Simulation summary

We ran DFT-PBEsol on RuNi6Pd2 (space group Immm, orthorhombic) (remark: doubtful) and found that its formation enthalpy is 0.1 eV/atom.
When Pt3Ni5 (space group R3m) (spins ferromagnetic) is calculated with DFT-r2SCAN, the formation enthalpy is 0.0 eV/atom.
When LuRhIn5 (space group P4/mmm, tetragonal) is calculated with DFT-PBEsol, the formation enthalpy is -0.4 eV/atom.
We ran DFT-PBEsol on MoIrCu2Al2 (space group Fmm2, orthorhombic) and found that its formation enthalpy is -0.1 eV/atom.
When SnMoSe4 (space group C2/m) is calculated with PET-OMat-S (machine-learned potential) (remark: doubtful: it includes the strain energy of another functional's geometry), the formation enthalpy is -0.3 eV/atom.
We ran DFT-HSE06 on In3PAs2 (space group P4/mmm) and found that its formation enthalpy is 0.3 eV/atom.
When Hf2TaW6 (space group C2/m, monoclinic) is calculated with WC (remark: doubtful: it includes the strain energy of another functional's geometry), the formation enthalpy is 0.0 eV/atom.
When Pt5Ni3 (space group P4/mmm, tetragonal) (ferromagnetic) is calculated with DFT-r2SCAN (remark: doubtful: it includes the strain energy of another functional's geometry), the formation enthalpy is -0.1 eV/atom.